DFT results

Ta5WC6 in C2/m, (100) surface, 14.1 Å film; HSE; calculated bandgap 0.0 eV